Simulation summary

[r2SCAN meta-GGA] monoclinic AuAsO4 (021) [No. 15], O-terminated, with a half layer of Au and As beneath: work function = 7.92 eV
[r2SCAN on a learned potential's paths] C40 NbSi2 [No. 180], v_{Si} migration, path: the easiest that leads in all three directions: migration barrier Em for 3D percolation = 0.88 eV